First-principles data

At the DFT (LDA) level, the (110) surface of TaCoNiAl (F-43m) (4.2 Å film) shows a density of states within about 0.2 eV of the Fermi level of 1.173 states/eV per atom.

According to WC, La_{Sr} in SrCuO₂ (Cmcm) (sublattice concentration 1/8) (remark: doubtful: it includes the strain energy of another functional's geometry) has a substitution energy of -1.5 eV.

At the DFT-PBEsol level, the (1 0 0) face of CrB-type TaB (film thickness 9.8 Å) shows a work function of 4.3 eV. Experimentally, TaB (Cmcm) has a work function of 2.89 eV.

At the WC level, RuGeSi (P4/nmm) shows a density of states within about 0.2 eV of the Fermi level of 0.282 states/eV per atom.